Computed values

- CaLaGaSi in #38: optB86b-vdW atomic volume 25.5 Å³/atom
- ordered AlSb0.75As0.25 in #221: OFR2 atomic volume 22.0 Å³/atom
- tripotassium arsenide in #194: WC computed E_gap 0.16 eV
- Y2ZrScP2 in #71: r2SCAN meta-GGA computed E_gap 0.00 eV